MgYCuP2 (P3m1), (11-20) surface, 8.0 Å film
functional: PET-OMat-S (machine-learned potential)
surface energy: 0.97 J/m2

monoclinic In$_{3}$GaAl$_{2}$As$_{2}$P$_{4}$ (Cm)
functional: hybrid DFT (HSE06)
volume: 23.7 Å³/atom

monoclinic SnGe$_{12}$Si$_{3}$ (Pm), phosphorus replacing germanium ($\mathrm{P_{Ge}}$) (site 12 of 12), 1 of 24 replaced
functional: AM05
remark: doubtful: it includes the strain energy of another functional's geometry
substitution energy: -0.02 eV

monoclinic ScNi$_{8}$P$_{2}$ (001) (C2/m), 13.4 Å slab
functional: hybrid DFT (HSE06)
density of states within about 0.2 eV of the Fermi level: 0.393 states/eV per atom

rhombohedral Ga$_{4}$AlP$_{3}$As$_{2}$ (11$\bar{2}$0) (R3m), 7.8 Å slab
functional: DFT (r2SCAN)
ionization energy: 5.53 eV

hexagonal Hf$_{4}$InC$_{2}$Sb (11$\bar{2}$0) (P$\bar{6}$m2), 6.7 Å slab
functional: DFT (PBEsol)
work function: 3.71 eV

tetragonal NbPd$_{6}$Cu (P4/mmm), neutral antisite copper on the niobium sublattice ($\mathrm{Cu_{Nb}}$), supercell size: 32 atoms
functional: HSE03
density of states within about 0.4 eV of the Fermi level: 0.673 states/eV per atom

Mg2Cd3Se2Te3 (Imm2), (100) surface, 4.5 Å film
functional: hybrid DFT (HSE06)
mean distance to the nearest neighbour: 2.638 Å
distance between the film's outermost nuclei: 2.989 Å
shortest distance between two atoms: 2.555 Å

tetragonal V$_{4}$Co$_{5}$ (I4/mmm)
functional: DFT (PBEsol)
formation energy: -0.18 eV/atom

orthorhombic Ba$_{2}$Rh$_{3}$PdSb$_{4}$ (C222), arsenic replacing antimony ($\mathrm{As_{Sb}}$) (site 2 of 3), 1 of 12 replaced
functional: DFT (r2SCAN)
lattice constant a: 6.661 Å
lattice constant b: 6.698 Å
lattice constant c: 10.43 Å
mean distance from the doped site to its 4 nearest neighbours: 2.566 Å
change in volume per atom: -1.069 %

CaGeO3 (R-3), (11-20) surface, 5.2 Å film
functional: hybrid DFT (HSE06)
computed band gap: 4.67 eV

monoclinic HfZrNb$_{4}$Mo$_{2}$B$_{8}$ (P2/m)
functional: DFT (r2SCAN)
volume: 12.4 Å³/atom